Task: estimate the r2SCAN+D3(BJ) result for GeGaSbSe [P3m1].
Answer: hole conductivity effective mass (directional harmonic mean) 0.244 m₀

Q: What does r²SCAN give for orthorhombic TiHf4Sc [Amm2, No. 38] (-2.4% biaxial strain in the (100) plane)?
A: The average DOS within approximately ±0.2 eV of the Fermi level is 0.675 states/eV per atom, the strain energy per atom is 15.90 meV atom⁻¹ and the mean biaxial stress (tension positive) is -5.045 GPa.

Q: What does LDA give for trigonal ZnMg5O6 [P-3m1, No. 164] (remark: doubtful: it includes the strain energy of another functional's geometry)?
A: The ΔH_f is -2.83 eV per atom.

Q: What does PET-MAD-S 1.6 (machine-learned potential) give for tetragonal RuCa2N2 [I4/mmm, No. 139]?
A: The ΔH_f is -0.74 eV per atom.

Task: estimate the HISS+SOC result for hexagonal RhMo3 [P6_3/mmc, No. 194] (on the lattice of Ru3Rh).
Answer: calculated E_g 0.00 eV

Q: What does HSE06 give for orthorhombic HfSeH2 [Pmn2_1, No. 31] (-2% uniaxial strain along [100])?
A: The calculated smallest valence-to-conduction band gap at the same k-point is 0.891 eV, the strain energy per atom is 3.620 meV atom⁻¹ and the uniaxial stress (tension positive) is -4.872 GPa.

Task: estimate the PBEsol result for monoclinic Cd2Cu2Ba2S5 [C2/m, No. 12] (+2% uniaxial strain along [001]) (remark: doubtful).
Answer: average high-frequency dielectric constant 7.270 and static refractive index n(0) averaged over directions 2.696

Q: What does PBEsol give for rhombohedral KAsTe2 [R3m, No. 160]?
A: The lowest q = 0 optical phonon frequency ν_opt (minus sign if imaginary) is 81.38 cm-1.

Q: What does PBEsol give for monoclinic SnMgPb2Se4 [P2/m, No. 10] (+2.25% uniaxial strain along [010])?
A: The calculated E_g is 0.00 eV.

Q: What does PBEsol give for MgSnP2O8 [C2/m]?
A: The G_VRH is 60.14 GPa, the E_VRH is 145.2 GPa, the ν (Hill average) is 0.207, the polycrystalline longitudinal elastic wave velocity v_l is 6.370 km/s and the aggregate shear-wave velocity V_S is 3.871 km/s.

Task: estimate the r²SCAN result for monoclinic Sc2GeS4 [C2/m, No. 12].
Answer: hole conductivity effective mass (directional harmonic mean) 0.812 m₀

Q: What does PET-OMat-S (machine-learned potential) give for rhombohedral Sn2AlCuO6 [R3, No. 146] (at 8 GPa)?
A: The lowest q = 0 optical phonon frequency ν_opt (minus sign if imaginary) is 84.38 cm-1.

Task: estimate the r²SCAN result for SnTe [P42/mmc] (on the lattice of PtTe).
Answer: ρ_0 × λ (∥ c) 12.10 10⁻¹⁶ Ω m²

Q: What does MACE-MPA-0 (machine-learned potential) give for cubic AlSc3O [Pm-3m, No. 221] (remark: without LO-TO splitting)?
A: The maximum zone-center phonon frequency (no LO-TO splitting) is 426 cm-1.

Task: estimate the optB88-vdW result for orthorhombic Ti2HfSiO8 [Imm2, No. 44] (on the lattice of HfTi2GeO8).
Answer: calculated smallest valence-to-conduction band gap at the same k-point 1.674 eV

Task: estimate the DD-r2SCANH result for HfZrO4 [I-4m2] (at 2.5 GPa).
Answer: calculated smallest valence-to-conduction band gap at the same k-point 6.982 eV

Q: What does r²SCAN give for TaNi5 [F-43m] (+1.2% uniaxial strain along [111])?
A: The lattice parameter along the a axis is 6.529 Å, the calculated density is 11.32 g/cc, the average nearest-neighbor distance is 2.425 Å, the minimum first-shell distance around Ta is 2.694 Å, the longest Ta–X distance (X = first-shell neighbor) is 2.861 Å and the average strain perpendicular to the loading direction is -0.325 %.

Task: estimate the vdW-DF3-opt2 result for B11 TiAu [P4/nmm] (+3.38% shear strain between [110] and [001]) (remark: without LO-TO splitting).
Answer: maximum zone-center phonon frequency (no LO-TO splitting) 289 cm-1

Task: estimate the PET-OMAD-S (machine-learned potential) result for CdHgZn3Se5 [Imm2].
Answer: bulk modulus B_0 57 GPa

Task: estimate the PBEsol+DMFT result for tetragonal CuNiIr [I4mm, No. 107] (at 5 GPa).
Answer: calculated E_g 0.00 eV

Q: What does HSE06 give for orthorhombic Mo5Ti [Cmmm, No. 65]?
A: The cell volume per atom is 15.4 Å³ per atom.

Q: What does HSE06+BSE give for K3ScCl6 [R-3]?
A: The binding energy of the lowest zero-momentum exciton is 2.350 eV, the E_opt (first bright exciton) is 3.895 eV and the index of refraction at 589 nm (excitons included) is 1.758.

Q: What does PET-OMat-S (machine-learned potential) give for rhombohedral IrYH6 [R-3m, No. 166]?
A: The elastic tensor component C44 is 23.34 GPa, the ν (Hill average) is 0.288, the polycrystalline longitudinal elastic wave velocity v_l is 4.164 km/s, the aggregate shear-wave velocity V_S is 2.272 km/s and the Debye temperature from elastic constants is 370.6 K.

Q: What does r²SCAN give for trigonal Al8CuTiW2 [P312, No. 149] (remark: doubtful)?
A: The ρ_ab (phonon-limited, 300 K) is 125.9 micro-ohm cm, the c-axis ρ_e-ph at 300 K is 144.9 micro-ohm cm, the λ_e-ph is 0.489 and the mean free path of electrons at 300 K is 2.717 nm.

Q: What does PBEsol give for Na2Al2Se3S [P1]?
A: The bulk modulus B_0 is 21 GPa.

Task: estimate the PBEsol result for tetragonal CuPt4 [I4/mmm, No. 139].
Answer: cell volume per atom 14.3 Å³ per atom

Task: estimate the SevenNet-0 (machine-learned potential) result for orthorhombic WTi2Si6 [C222, No. 21].
Answer: lowest q = 0 optical phonon frequency ν_opt (minus sign if imaginary) 102.9 cm-1

Task: estimate the PBEsol+D3(BJ) result for orthorhombic AlIn3P3As [Amm2, No. 38] (-1.2% biaxial strain in the (010) plane).
Answer: calculated E_g 0.80 eV

Task: estimate the HSE06 result for monoclinic InNi5 [C2/m, No. 12] (remark: doubtful: the cell isn't fully relaxed).
Answer: cell volume per atom 13.0 Å³ per atom

Task: estimate the MACE-MPA-0 (machine-learned potential) result for tetragonal Y2La3Mg [P4/mmm, No. 123] (-1.5% uniaxial strain along [110]).
Answer: cell volume per atom 33.8 Å³ per atom

Q: What does r²SCAN give for MgMoN2 [P63/mmc]?
A: The lowest q = 0 optical phonon frequency ν_opt (minus sign if imaginary) is 124.6 cm-1, the average κ_L at 300 K is 53.29 W/m·K, the lattice thermal conductivity perpendicular to the c axis at 300 K is 65.12 W/m·K, the c-axis κ_lat at 300 K is 29.64 W/m·K and the average lattice thermal conductivity of the isotopically pure crystal at 300 K is 64.80 W/m·K.

Task: estimate the PBEsol result for monoclinic RuW2Ta2 [C2/m, No. 12] (remark: without LO-TO splitting).
Answer: maximum zone-center phonon frequency (no LO-TO splitting) 202 cm-1